DFT results

A free-standing 2D crystal of cadmium chloride (CdCl$_2$) was studied in SevenNet-0+D3(BJ) (machine-learned potential) (remark: without LO-TO splitting), where its top zone-centre optical mode equals 202 cm^-1.
MgPbSSe (P3m1, trigonal) was studied in PET-OMat-S (machine-learned potential) (remark: without LO-TO splitting), where its top zone-centre optical mode equals 309 cm^-1.
beta′-ZnCu was studied in AM05 (remark: without LO-TO splitting), where its top zone-centre optical mode equals 212 cm^-1.
AlIn$_2$P$_2$As (P3m1, trigonal) was studied in GFN1-xTB (tight binding) (remark: without LO-TO splitting), where its top zone-centre optical mode equals 365 cm^-1.
Within MACE-MPA-0 (machine-learned potential), SnCSi$_2$O$_8$ (C2, monoclinic) (remark: without LO-TO splitting) is found to have a top zone-centre optical mode of 1108 cm^-1.
Within PET-OMat-S (machine-learned potential), CoMnLi$_2$P$_2$ (P$\bar{4}$m2, tetragonal) (remark: without LO-TO splitting) is found to have a top zone-centre optical mode of 401 cm^-1.
osmium monosilicide (OsSi) (Pm$\bar{3}$m, cubic) was studied in DFT (LDA) (remark: without LO-TO splitting), where its top zone-centre optical mode equals 246 cm^-1.
MgSrSe$_2$ (R$\bar{3}$m, rhombohedral) was studied in PET-MAD-S 1.6 (machine-learned potential) (remark: without LO-TO splitting), where its top zone-centre optical mode equals 267 cm^-1.